- tetragonal iron telluride: r²SCAN+rVV10 density of states within about 0.2 eV of the Fermi energy 0.553 states/eV per atom, Fermi velocity averaged over the Fermi surface 3.815 10⁵ m/s, spin polarisation near the Fermi level 18.67 %, max. atomic spin moment m<sub>s</sub> 2.686 μB [expt.: ordered moment 2 μB (for Fe, approximate value, slight excess Fe, neutron diffraction)]
- SrScC4 (space group C2/m): DFT (PBEsol) lowest zone-center optical phonon frequency (negative if imaginary) 130.4 cm⁻¹
- Ti<sub>7</sub>NbC<sub>4</sub> (space group R3m): DFT (PBEsol) density of states within about 0.4 eV of the Fermi energy 0.567 states/eV per atom
- Ga<sub>6</sub>InAlN<sub>8</sub> (space group P-42m), +1% biaxial strain in (001), no Poisson relaxation: DFT (PBEsol) strain energy E<sub>s</sub> 2.689 meV per atom, mean biaxial stress (tension positive) 3.822 GPa
- HZO (space group P4/mmm): PBE0 computed energy band gap 5.74 eV
- rock-salt LaAs (space group Fm-3m), -1.5% biaxial strain in the (110) plane: DFT (PBE) strain energy E<sub>s</sub> 5.757 meV per atom, mean biaxial stress (tension positive) -2.015 GPa
- AuSbAsBr (space group R3m): DFT (PBEsol) density of states within about 0.2 eV of the Fermi energy 0.628 states/eV per atom, Fermi velocity averaged over the Fermi surface 5.314 10⁵ m/s
- SnSSe, sheet: DFT-LDA (remark: doubtful) EA 5.58 eV
- B2 AlPd (space group Pm-3m): DFT (PBEsol) formation energy per atom -0.90 eV/atom [expt.: AlPd (phase not stated): formation enthalpy -180 kJ/mol]
- silicon-XII, pressurized to 2.5 GPa: DFT (PBE) (remark: without LO-TO splitting) highest Γ-point phonon frequency 489 cm⁻¹ [expt.: Si (Fd-3m) at ambient pressure: highest zone-centre phonon 520 cm⁻¹ (Raman scattering)]
- defect chalcopyrite mercury thiogallate (space group I-4), uniaxial strain ε = +2% along [001]: DFT (PBEsol) lattice parameter a 5.469 Å, c-axis lattice parameter 10.44 Å, volumetric mass density 4.982 g/cm³, average nearest-neighbor distance 2.324 Å, smallest first-neighbour distance of gallium 2.288 Å, longest Ga–X distance (X = first-shell neighbor) 2.292 Å [expt.: unstrained HgGa2S4 (I-4): a = 5.49 Å; unstrained HgGa2S4 (defect chalcopyrite, I-4): density 5 g/cm³]
- La<sub>3</sub>FeAl<sub>2</sub>O<sub>9</sub> (space group P4/mmm), biaxial ε<sub>∥</sub> = +0.8%, (001) plane: DFT (PBEsol) V/N 10.9 Å^3/atom
- InBP<sub>2</sub> (space group R3m), biaxial ε<sub>∥</sub> = -3%, (10-10) plane: PET-OMat-S (machine-learned potential) strain energy E<sub>s</sub> 19.30 meV per atom, mean biaxial stress (tension positive) -5.558 GPa
- YGe<sub>2</sub>NbO<sub>8</sub> (space group I-4), uniaxial strain ε = -1% along [100]: DFT (PBEsol) strain energy E<sub>s</sub> 0.909 meV per atom, uniaxial tensile stress (negative in compression) -2.561 GPa
- TiTaCo<sub>3</sub>Al<sub>3</sub> (space group Pmm2): r2SCAN meta-GGA density of states within about 0.2 eV of the Fermi energy 0.834 states/eV per atom
- K2NiTe2O6 (space group R-3m): PBE+U net magnetization 0.00 μ_B/atom
- AgZn<sub>2</sub>GaO<sub>4</sub> (space group P2/m), pressurized to 6 GPa: PET-OMat-S (machine-learned potential) V/N 11.3 Å^3/atom
- wurtzite-derived zinc silicon nitride, uniaxial strain ε = -2% along [010]: DFT (PBEsol) effective mass of electrons 0.34 m0
- CoVO4 (space group Cmmm): DFT (PBE) V/N 9.3 Å^3/atom
- Al<sub>4</sub>AsSb<sub>3</sub> (space group Amm2): r2SCAN meta-GGA V/N 27.8 Å^3/atom
- Pt<sub>3</sub>Cd<sub>3</sub>Ga<sub>2</sub> (space group Pmm2): PET-MAD-S 1.6 (machine-learned potential) V/N 17.6 Å^3/atom
- ZrWMo<sub>2</sub>N<sub>4</sub> (space group P2/m), biaxial ε<sub>∥</sub> = -2%, (010) plane: DFT (PBEsol) lattice parameter a 4.876 Å, b-axis lattice constant 2.948 Å, c-axis lattice parameter 5.628 Å, volumetric mass density 10.73 g/cm³, average nearest-neighbor distance 2.150 Å, smallest first-neighbour distance of nitrogen 2.113 Å
- Al<sub>2</sub>AsSb (space group P-4m2), biaxial ε<sub>∥</sub> = +2%, (001) plane: MACE-MPA-0 (machine-learned potential) (remark: without LO-TO splitting) highest Γ-point phonon frequency 301 cm⁻¹
- Li<sub>3</sub>AuBr<sub>4</sub> (space group I4/mmm): DFT (PBE) V/N 22.7 Å^3/atom